rutile TiO2 codoped with 1 In_Ti and 1 P_Ti per 16 f.u., lowest arrangement found, stress-free, space group Cm, the ideal rutile cell's axes a ≤ b by PBEsol on r²SCAN+rVV10 geometries (remark: not checked against measurements) -> average titanium Born charge along a 5.89 e, mean Born charge of titanium in the b direction 5.89 e, mean Born effective charge Z*_cc of Ti 7.40 e, average phosphorus Born charge along a 5.52 e, mean Born charge of phosphorus in the b direction 5.52 e, mean Born effective charge Z*_cc of P 5.53 e
(Ti_Mg)_1(Li_Mg)_2 in rock-salt MgO, 16-f.u. cell, lowest arrangement found, stress-free, space group I4/mmm, pseudocubic axes a ≤ b ≤ c by PBEsol on r²SCAN+rVV10 geometries (remark: not checked against measurements) -> average titanium Born charge along a 4.87 e, mean Born charge of titanium in the b direction 4.70 e, mean Born effective charge Z*_cc of Ti 4.70 e, average oxygen Born charge along a -2.08 e, mean Born charge of oxygen in the b direction -2.04 e, mean Born effective charge Z*_cc of O -2.04 e
BaTiO3 (perovskite, 8 f.u. cell, 2 Pb in place of Ba), one quasi-random cell, stress-free, space group Cm, pseudocubic axes a ≤ b ≤ c by PBEsol on r²SCAN+rVV10 geometries (remark: not checked against measurements) -> average titanium Born charge along a 6.54 e, mean Born charge of titanium in the b direction 6.54 e, mean Born effective charge Z*_cc of Ti 5.61 e, average oxygen Born charge along a -3.18 e, mean Born charge of oxygen in the b direction -3.18 e, mean Born effective charge Z*_cc of O -2.89 e
zinc- and tungsten-doped TiO2 anatase (1 Zn and 1 W in place of titanium in 16 formula units), lowest arrangement found, stress-free, space group Pmm2, the ideal anatase cell's axes a ≤ b by PBEsol on r²SCAN+rVV10 geometries (remark: not checked against measurements) -> average titanium Born charge along a 6.50 e, mean Born charge of titanium in the b direction 6.45 e, mean Born effective charge Z*_cc of Ti 5.52 e, average zinc Born charge along a 2.70 e, mean Born charge of zinc in the b direction 2.89 e, mean Born effective charge Z*_cc of Zn 2.77 e
perovskite-phase BaTiO3 with Sr occupying 1 of the Ba sites and Zr occupying 1 of the Ti sites in 8 formula units, one quasi-random cell, stress-free, space group R3m, pseudocubic axes a ≤ b ≤ c by PBEsol on r²SCAN+rVV10 geometries (remark: not checked against measurements) -> average titanium Born charge along a 6.06 e, mean Born charge of titanium in the b direction 6.06 e, mean Born effective charge Z*_cc of Ti 6.06 e, average zirconium Born charge along a 6.70 e, mean Born charge of zirconium in the b direction 6.70 e, mean Born effective charge Z*_cc of Zr 6.70 e
Sr5Ti4O13:La,Al (RP structure, 2 La_Sr and 2 Al_Ti per 2 f.u.), lowest arrangement found, stress-free, space group P-1, the ideal Ruddlesden-Popper cell's axes a ≤ b by PBEsol on r²SCAN+rVV10 geometries (remark: not checked against measurements; its symmetry isn't settled) -> average titanium Born charge along a 6.53 e, mean Born charge of titanium in the b direction 6.53 e, mean Born effective charge Z*_cc of Ti 5.74 e, average aluminum Born charge along a 3.78 e, mean Born charge of aluminum in the b direction 3.78 e, mean Born effective charge Z*_cc of Al 3.68 e